Formula	Symmetry	Case	Theory	Remark	Result
Fe₆Nb₇ (10-11)	R-3m, #166	8.4 Å thick film	DFT-r2SCAN	-	N(E) within ~0.2 eV of E_F 0.941 states/eV per atom; spin polarization near E_F -6.81 %; maximum site-projected spin moment 3.072 μ_B
SnPtY (10-10)	P-62m, #189	6.4 Å thick film	DFT-r2SCAN	doubtful	N(E) within ~0.2 eV of E_F 0.623 states/eV per atom
Al₂GaC (10-10)	P6₃/mmc, #194	7.9 Å thick film	GAM	-	N(E) within ~0.2 eV of E_F 0.206 states/eV per atom
ordered AlP₀.₅As₀.₅ (11-20)	R-3m, #166	9.0 Å thick film	r2SCAN+D4	-	N(E) within ~0.2 eV of E_F 0.120 states/eV per atom
In₃AsSb₂ (100)	C2/m, #12	9.1 Å thick film	DFT-PBEsol	-	N(E) within ~0.2 eV of E_F 0.418 states/eV per atom
RuTaSi (010)	P2₁/m, #11	3.7 Å thick film	DFT-HSE06	-	N(E) within ~0.2 eV of E_F 0.538 states/eV per atom
In₆La (100)	P4/nbm, #125	9.8 Å thick film	MS-PBEl	doubtful	N(E) within ~0.2 eV of E_F 0.535 states/eV per atom
RhMo₂Ta₃ (010)	Cmmm, #65	6.7 Å thick film	vdW-DF-cx	-	N(E) within ~0.2 eV of E_F 1.013 states/eV per atom